Calculated properties

Crystal; Space group; Case; Theory; Remark; Result
amorphous multicomponent oxide with In, Ga and Zn cations in a mole ratio of 10:1:1; -; "O atom (neighbours In at 2.11 Å (which has 5 O), In at 2.23 Å (6 O), In at 2.25 Å (5 O), In at 2.42 Å (5 O); 2.62 Å from the defect) at an O vacancy (charge 0; the missing O was bonded to 3 In; nearest metals In at 1.8 Å, In at 1.8 Å, In at 3.0 Å, In at 3.2 Å and In at 3.5 Å)"; LAK ΔSCF on r2SCAN geometries; "not checked against measurements; a learned potential made the glass"; core-electron binding energy shift ΔCEBE of O 1s from the O mean in the defect-free film -0.20 eV
ruthenium monosilicide; Pm-3m; freestanding [100]-oriented nanowire, 0.81 nm in diameter,, 12 atoms per unit cell, composition Ru6Si6; r²SCAN; magnetic here, unlike the bulk, perhaps spuriously; "mean change in bond length after relaxation, relative to the as-cut structure -2.2 %; maximum transverse internuclear separation d_max in the wire 7.0 Å"
copper; Fm-3m; freestanding [111]-oriented nanowire, 0.85 nm in diameter,, 31 atoms per unit cell, T = 300 K, transport along the wire axis; PBEsol on rescaled r2SCAN geometries; not checked against measurements; "ballistic quantum conductance at ΔEF = -0.2 eV 3.62 G₀; ballistic quantum conductance at ΔEF = -0.1 eV 6.25 G₀; ballistic quantum conductance at ΔEF = +0.1 eV 6.56 G₀; ballistic quantum conductance at ΔEF = +0.2 eV 4.67 G₀"
H2 adsorbed on the CH3-precovered Al-terminated θ-CuAl2(001) surface (8.2 CH3/nm²); -; cell cross-section 1.46 nm^2; rev-vdW-DF2; this method missed its lab check on clean surfaces; "binding energy to the surface (negative if bound) -0.06 eV; change in adsorbate binding energy from the clean surface (positive = weakened, negative = strengthened) -0.01 eV"
F at the Σ13 (510)[001] symmetric tilt grain boundary in bcc Mo; -; one solute atom per 0.76 nm²; RPBE; the same calculation in r2SCAN missed its lab check; lowest segregation energy, referenced to a substitutional site in bulk Mo (negative values favour segregation) -2.70 eV
wurtzite GaN; P63mc; Ru on Ga's site, charge +1, no free-carrier scattering, 1e20 defects/cm³, averaged over directions; PBEsol (partly with r2SCAN force constants) + T-matrix and Boltzmann transport; "the same calculation in r2SCAN missed its lab check on dopants that give free carriers; from a small supercell, whose images affect the defect strongly"; lattice thermal conductivity at 300 K with defect scattering from the mass difference only 182 W/m·K
the reaction CH3Cl* → CH3* + Cl* on Si-terminated ZrSi2(021) (axes c < a < b); -; -; rev-vdW-DF2; this method missed its lab check; "reaction barrier measured from the adsorbed reactant 0.47 eV; ETS relative to the gas-phase reactant 0.00 eV"
clean p(2×2)-reconstructed Ge(100) surface with asymmetric dimers; -; BCl3 adsorbed, 1.28 nm² surface unit cell, gas-phase pressure of 10 Pa; transition-state theory on optB88-vdW//r2SCAN+rVV10; "not checked against measurements; the adsorbed molecule has a nearly broken bond"; log₁₀ of the equilibrium fractional surface coverage of the undissociated molecule at 250 °C, reactions excluded -3.9
the gas-phase dissociative ionization e⁻ + ClO3 → ClO2⁺ + O + 2 e⁻; -; -; CCSD(T)//ωB97X-D3(BJ); not checked against measurements; thermodynamic threshold (T = 0 K) 11.84 eV
gaseous Mg(iPr-amd)⁺; -; cation of: (N,N'-diisopropylacetamidinato)magnesium; ωB97M-V//ωB97X-D3(BJ); -; ground-state spin multiplicity (2S + 1) 1
IGZO; P2/m; lithium substitutional on zinc, Ga and Zn ordered in rows, charge 0, spin 1/2, about C1 symmetry, nucleus: Ga with 5 O at 1.87 to 2.12 Å, 1.91 Å from the atom with the most spin; DD-PBE0 on HSE06 geometries; the sign means little, as η is near 1; ⁶⁹Ga quadrupole coupling constant -12.8 MHz
beta-gallia; -; cobalt substitutional on gallium, charge +1, spin 1/2, on the Ga site with 6 O at a mean 2.00 Å, about Cs symmetry, nucleus: O with 1 Co at 1.90 Å and 3 Ga at 1.90 to 2.13 Å, 1.9 Å from the atom with the most spin; HSE06; -; "¹⁷O isotropic hyperfine coupling constant 1.09 MHz; ¹⁷O anisotropic hfi parameter (A∥ − a)/2 7.85 MHz; CQ(¹⁷O) -4.48 MHz; quadrupolar asymmetry parameter ηQ 0.84; local spin population from Voronoi analysis -0.034 electrons; Ns↑ − Ns↓ in the atom's PAW sphere -0.001 electrons"
the reaction CH3CHCH* → CH3CCH* + H* on Si-terminated hexagonal MoSi2(10-11); -; -; RPBE//rev-vdW-DF2; not checked against measurements; reaction energy at infinite separation of the adsorbed species -0.10 eV
N–Ne pair (neutral atoms, isolated); -; lowest-lying state found, measured from the free-atom dissociation limit; scalar-relativistic r2SCAN; not checked against measurements; "two-body interaction energy at 1.3 Å separation 5.855 eV; two-body interaction energy at 1.4 Å separation 4.796 eV; two-body interaction energy at 1.5 Å separation 3.968 eV; two-body interaction energy at 1.6 Å separation 2.717 eV; two-body interaction energy at 1.8 Å separation 1.251 eV; two-body interaction energy at 2 Å separation 0.560 eV"
gas-phase reaction SiH2(thf) → SiH2 + THF; -; thf: tetrahydrofuran; a collision-limit estimate on ωB97M-V//PBE0-D3(BJ); not checked against measurements; "log₁₀ of the upper-bound high-pressure-limit rate coefficient in s⁻¹ at 200 °C 7.2; log₁₀ of the upper-bound high-pressure-limit rate coefficient in s⁻¹ at 300 °C 8.9; log₁₀ of the upper-bound high-pressure-limit rate coefficient in s⁻¹ at 400 °C 10.2"
iridium; Fm-3m; substrate-free layer, 2.31 nm thick, parallel to the (100) plane, 12 ML, T = 300 K, I ∥ [011], atomic-sphere projection; r²SCAN; -; "fraction of the ballistic conductance carried by layer 1 from the top 9.9 %; fraction of the ballistic conductance carried by layer 2 from the top 8.4 %; fraction of the ballistic conductance carried by layer 3 from the top 7.5 %; fraction of the ballistic conductance carried by layer 4 from the top 8.1 %; fraction of the ballistic conductance carried by layer 5 from the top 7.8 %; fraction of the ballistic conductance carried by layer 6 from the top 8.2 %"
Ga-terminated GaAs(001)/HfO2 heterostructure; -; mean line of the regular Ga atoms inside the GaAs in a stack; r2SCAN ΔSCF on HSE06 geometries; one small model of the interface; Ga 2p binding energy measured from the GaAs valence-band maximum minus that of gaseous GaCl3 measured from the vacuum level -9.38 eV
alpha-aluminium oxide; R-3c; carbon substitutional on aluminum neighboring interstitial oxygen, charge +2, spin 1/2, about C1 symmetry, nucleus: C with 4 O at 1.37 to 1.41 Å, part of the defect, 2.83 Å from the atom with the most spin; HSE06; -; "A_iso(¹³C) -3.06 MHz; axial component b of the carbon-13 hyperfine tensor (A∥ = a + 2b) 0.99 MHz; local spin population from Voronoi analysis 0.001 electrons; local p-channel spin population (PAW-sphere projection) 0.001 electrons"
CH2NH2* → CH2NH* + H* on Al/Rh-terminated RhAl(110); -; -; rev-vdW-DF2; not checked against measurements; reaction energy at infinite separation of the adsorbed species -0.09 eV
isolated slab with 8 metal-atom layers built from bulk antipolar Pbca ZrO2 in the (100) orientation; -; pristine surface, indexed using lattice parameters 10.1, 5.3 and 5.1 Å; r2SCAN+rVV10; not checked against measurements; "separation of cation layers 1 and 2 (layer 1 outermost, mean of the two faces) 2.276 Å; separation of cation layers 2 and 3 (layer 1 outermost, mean of the two faces) 2.716 Å; separation of cation layers 3 and 4 (layer 1 outermost, mean of the two faces) 2.325 Å; separation of cation layers 4 and 5 (layer 1 outermost, mean of the two faces) 2.711 Å"
gaseous GeF; -; name: fluorogermylidyne radical; ωB97M-V//ωB97X-D3(BJ); -; "ΔE_relax (cation, neutral geometry → cation geometry) -0.10 eV; E(anion//anion) − E(anion//neutral) -0.08 eV"
gaseous aluminium trifluoride (AlF3); -; "F atom (bonded to Al; one of 3 alike), single molecule in vacuum"; r2SCAN ΔSCF on r2SCAN+rVV10 geometries; its lab check passed, but lacked some of these elements; "F 1s binding energy (referenced to the vacuum level, calibrated to one measured line) 693.13 eV; F 1s binding energy shift relative to F bonded to H in gas-phase HF -1.17 eV; F 1s binding-energy shift excluding final-state relaxation, relative to F bound to H in gaseous HF -0.10 eV; screening term in ΔEB(F 1s) relative to H-bound F in HF(g) -1.07 eV"
gaseous Ru(CO)3(PF3)⁺; -; doublet, cation of: tricarbonyl(trifluorophosphine)ruthenium; ωB97X-D3(BJ); -; "Hirshfeld partial charge on ruthenium 0.33 e; minimum Hirshfeld charge on a single CO ligand 0.13 e; most positive carbonyl ligand charge (Hirshfeld) 0.15 e; PF3 ligand charge (Hirshfeld) 0.27 e; Hirshfeld spin population ρ_spin(Ru) 0.96; Hirshfeld spin population ρs of each carbonyl 0.01"
CNH2* dissociation into CNH* + H* on ScSi(010) (Sc/Si termination, c < a < b setting); -; -; harmonic transition-state theory on r2SCAN+rVV10//rev-vdW-DF2; "the same calculation in rev-vdW-DF2 missed its lab check on barriers; the program warned about an electronic state"; "log10 k_fwd (s⁻¹) at 200 °C 5.3; log10 k_fwd (s⁻¹) at 300 °C 6.8; log10 k_fwd (s⁻¹) at 400 °C 7.9"